PBEsol predicts that wurtzite GaN with Be on 16.7% of the cation sites and Sn on 16.7% of the cation sites (stress-free, one quasi-random Ga32Be8Sn8N48 cell, single domain) (remark: the same calculation in r2SCAN+rVV10 missed its lab check) has a piezoelectric constant d33 of 3.5 pm/V, a piezoelectric constant d31 of -1.7 pm/V, a piezoelectric constant d15 of -3.3 pm/V and a piezoelectric constant d33,f of a clamped film (along c) of 2.52 pm/V.